DFT results

DFT-r2SCAN predicts that stannite GaZn<sub>2</sub>CuS<sub>4</sub> has a lattice thermal conductivity along the most conductive direction at 300 K (BTE, r2SCAN) of 16.58 W/(m·K).
r2SCAN+rVV10 predicts that In4SnSe8 (space group P-4) (temperature: 300, grain: 20) has a lattice thermal conductivity along the most conductive direction at 300 K (BTE, r2SCAN) of 1.35 W/(m·K), an isotopically pure average lattice thermal conductivity at 300 K (r2SCAN, BTE) of 1.35 W/(m·K), a relative weight of four-phonon processes in the scattering of heat-conducting phonons at 300 K (r2SCAN Boltzmann transport) of 17.5 %, a mean free path above which phonons carry half of the heat at 300 K (Boltzmann transport, r²SCAN) of 31.3 nm, an aa component of the lattice thermal conductivity tensor at 300 K (BTE with r2SCAN force constants) of 1.35 W/(m·K) and a κ<sub>ph</sub>(300 K) parallel to b from the Peierls–Boltzmann equation at the r²SCAN level of 1.35 W/(m·K).
DFT-r2SCAN gives ScMg<sub>2</sub>SbO<sub>6</sub> (space group R3) a lattice thermal conductivity along the most conductive direction at 300 K (BTE, r2SCAN) of 12.10 W/(m·K).
DFT-r2SCAN gives ZnBa<sub>2</sub>S<sub>3</sub> (space group Pnma) a lattice thermal conductivity along the most conductive direction at 300 K (BTE, r2SCAN) of 2.12 W/(m·K).
r2SCAN+rVV10 predicts that Ga4SnSb2Se (space group I-42m) (temperature: 300, grain: 1) has a lattice thermal conductivity along the most conductive direction at 300 K (BTE, r2SCAN) of 11.70 W/(m·K), an isotopically pure average lattice thermal conductivity at 300 K (r2SCAN, BTE) of 11.22 W/(m·K), a relative weight of four-phonon processes in the scattering of heat-conducting phonons at 300 K (r2SCAN Boltzmann transport) of 12.6 %, a mean free path above which phonons carry half of the heat at 300 K (Boltzmann transport, r²SCAN) of 153.6 nm, an aa component of the lattice thermal conductivity tensor at 300 K (BTE with r2SCAN force constants) of 11.70 W/(m·K) and a κ<sub>ph</sub>(300 K) parallel to b from the Peierls–Boltzmann equation at the r²SCAN level of 11.70 W/(m·K).
DFT-r2SCAN gives LaCa<sub>2</sub>KF<sub>8</sub> (space group P4/mmm) (temperature: 300) a lattice thermal conductivity along the most conductive direction at 300 K (BTE, r2SCAN) of 3.08 W/(m·K), an isotopically pure average lattice thermal conductivity at 300 K (r2SCAN, BTE) of 3.08 W/(m·K), a relative weight of four-phonon processes in the scattering of heat-conducting phonons at 300 K (r2SCAN Boltzmann transport) of 10.9 %, a mean free path above which phonons carry half of the heat at 300 K (Boltzmann transport, r²SCAN) of 13.7 nm, an aa component of the lattice thermal conductivity tensor at 300 K (BTE with r2SCAN force constants) of 3.08 W/(m·K) and a κ<sub>ph</sub>(300 K) parallel to b from the Peierls–Boltzmann equation at the r²SCAN level of 3.08 W/(m·K).
DFT-r2SCAN predicts that Nd3GaO6 (space group Cmc21) has a lattice thermal conductivity along the most conductive direction at 300 K (BTE, r2SCAN) of 5.84 W/(m·K).
r2SCAN+rVV10 gives rhombohedral Bi2Te3 (space group R-3m) a lattice thermal conductivity along the most conductive direction at 300 K (BTE, r2SCAN) of 2.21 W/(m·K).
r2SCAN+rVV10 predicts that ordered AgInTe<sub>1.5</sub>Se<sub>0.5</sub> (space group C2) has a lattice thermal conductivity along the most conductive direction at 300 K (BTE, r2SCAN) of 1.14 W/(m·K).
DFT-r2SCAN gives ZnCu<sub>2</sub>SiSeS<sub>3</sub> (space group Cm) a lattice thermal conductivity along the most conductive direction at 300 K (BTE, r2SCAN) of 7.37 W/(m·K).
DFT-r2SCAN predicts that delta-strontium metasilicate has a lattice thermal conductivity along the most conductive direction at 300 K (BTE, r2SCAN) of 3.14 W/(m·K).
r2SCAN+rVV10 predicts that zinc-blende gallium phosphide has a lattice thermal conductivity along the most conductive direction at 300 K (BTE, r2SCAN) of 106.58 W/(m·K) and a κ<sub>L</sub>/κ<sub>L</sub>,bulk for 50 nm grains at 300 K (r2SCAN+vdW) of 14.7 %.
r2SCAN+rVV10 gives GaCdAgTe<sub>3</sub> (space group I-42d) (temperature: 300) a lattice thermal conductivity along the most conductive direction at 300 K (BTE, r2SCAN) of 1.63 W/(m·K), an isotopically pure average lattice thermal conductivity at 300 K (r2SCAN, BTE) of 1.56 W/(m·K), a relative weight of four-phonon processes in the scattering of heat-conducting phonons at 300 K (r2SCAN Boltzmann transport) of 21.6 %, a mean free path above which phonons carry half of the heat at 300 K (Boltzmann transport, r²SCAN) of 101.7 nm, an aa component of the lattice thermal conductivity tensor at 300 K (BTE with r2SCAN force constants) of 1.63 W/(m·K) and a κ<sub>ph</sub>(300 K) parallel to b from the Peierls–Boltzmann equation at the r²SCAN level of 1.63 W/(m·K).
r2SCAN+rVV10 predicts that berndtite (tin disulfide) (space group P-3m1) has a lattice thermal conductivity along the most conductive direction at 300 K (BTE, r2SCAN) of 16.15 W/(m·K).
DFT-r2SCAN predicts that Sn<sub>2</sub>MgO<sub>3</sub> (space group Pnma) has a lattice thermal conductivity along the most conductive direction at 300 K (BTE, r2SCAN) of 6.33 W/(m·K).
r2SCAN+rVV10 predicts that lead hexaselenohypodiphosphate (Pb<sub>2</sub>P<sub>2</sub>Se<sub>6</sub>) (space group P2<sub>1</sub>/c) has a lattice thermal conductivity along the most conductive direction at 300 K (BTE, r2SCAN) of 0.41 W/(m·K).
DFT-r2SCAN gives SrAlBO<sub>3</sub>F<sub>2</sub> (space group P-62c) a lattice thermal conductivity along the most conductive direction at 300 K (BTE, r2SCAN) of 1.95 W/(m·K).
DFT-r2SCAN predicts that GaHg<sub>2</sub>CuS<sub>4</sub> (space group I-4) has a lattice thermal conductivity along the most conductive direction at 300 K (BTE, r2SCAN) of 0.90 W/(m·K).
DFT-r2SCAN gives Zn<sub>3</sub>Se<sub>2</sub>S (space group Cc) a lattice thermal conductivity along the most conductive direction at 300 K (BTE, r2SCAN) of 15.77 W/(m·K).
DFT-r2SCAN predicts that BaZn2(PO4)2 (space group P21/c) has a lattice thermal conductivity along the most conductive direction at 300 K (BTE, r2SCAN) of 1.34 W/(m·K).
DFT-r2SCAN predicts that CdBe4Te5 (space group I-4) (temperature: 300) has a lattice thermal conductivity along the most conductive direction at 300 K (BTE, r2SCAN) of 11.77 W/(m·K), an isotopically pure average lattice thermal conductivity at 300 K (r2SCAN, BTE) of 12.61 W/(m·K), a relative weight of four-phonon processes in the scattering of heat-conducting phonons at 300 K (r2SCAN Boltzmann transport) of 7.3 %, a mean free path above which phonons carry half of the heat at 300 K (Boltzmann transport, r²SCAN) of 173.6 nm, an aa component of the lattice thermal conductivity tensor at 300 K (BTE with r2SCAN force constants) of 11.77 W/(m·K) and a κ<sub>ph</sub>(300 K) parallel to b from the Peierls–Boltzmann equation at the r²SCAN level of 11.77 W/(m·K).
DFT-r2SCAN gives alpha-calcium pentafluoroaluminate a lattice thermal conductivity along the most conductive direction at 300 K (BTE, r2SCAN) of 5.71 W/(m·K).
DFT-r2SCAN gives Zn<sub>7</sub>CaO<sub>8</sub> (space group P3m1) a lattice thermal conductivity along the most conductive direction at 300 K (BTE, r2SCAN) of 13.64 W/(m·K).
DFT-r2SCAN predicts that wurtzite-derived Zn<sub>2</sub>PN<sub>3</sub> has a lattice thermal conductivity along the most conductive direction at 300 K (BTE, r2SCAN) of 33.59 W/(m·K) and a r2SCAN isotope effect P = (κ<sub>pure</sub> − κ<sub>nat</sub>)/κ<sub>nat</sub> on the lattice thermal conductivity at 300 K of 4.7 %.
r2SCAN+rVV10 predicts that BiLaO<sub>3</sub> (space group R3c) has a lattice thermal conductivity along the most conductive direction at 300 K (BTE, r2SCAN) of 2.81 W/(m·K).
DFT-r2SCAN gives ordered In<sub>0.5</sub>Al<sub>0.5</sub>Sb (space group P-4m2) a lattice thermal conductivity along the most conductive direction at 300 K (BTE, r2SCAN) of 18.46 W/(m·K).
DFT-r2SCAN predicts that barium dititanate (BaTi<sub>2</sub>O<sub>5</sub>) (space group Pnma) has a lattice thermal conductivity along the most conductive direction at 300 K (BTE, r2SCAN) of 5.34 W/(m·K).
DFT-r2SCAN gives SnCu<sub>2</sub>Se<sub>2</sub>S (space group Cc) (temperature: 300) (remark: without scattering by electrons) a lattice thermal conductivity along the most conductive direction at 300 K (BTE, r2SCAN) of 4.06 W/(m·K), an isotopically pure average lattice thermal conductivity at 300 K (r2SCAN, BTE) of 3.64 W/(m·K), an aa component of the lattice thermal conductivity tensor at 300 K (BTE with r2SCAN force constants) of 3.88 W/(m·K), a κ<sub>ph</sub>(300 K) parallel to b from the Peierls–Boltzmann equation at the r²SCAN level of 3.32 W/(m·K) and a κ<sub>L</sub>,c(300 K) from DFT (r2SCAN) + phonon BTE of 3.86 W/(m·K).
DFT-r2SCAN predicts that gamma-lithium beryllium silicate has a lattice thermal conductivity along the most conductive direction at 300 K (BTE, r2SCAN) of 19.15 W/(m·K).
DFT-r2SCAN gives Cs3Ta(O2)4 (space group I-42m) a lattice thermal conductivity along the most conductive direction at 300 K (BTE, r2SCAN) of 0.73 W/(m·K).
DFT-r2SCAN predicts that K2TeS3 (space group P21/c) has a lattice thermal conductivity along the most conductive direction at 300 K (BTE, r2SCAN) of 0.80 W/(m·K) and a r2SCAN isotope effect P = (κ<sub>pure</sub> − κ<sub>nat</sub>)/κ<sub>nat</sub> on the lattice thermal conductivity at 300 K of 0.3 %.
r2SCAN+rVV10 gives AlZnPS (space group R3m) a lattice thermal conductivity along the most conductive direction at 300 K (BTE, r2SCAN) of 24.05 W/(m·K).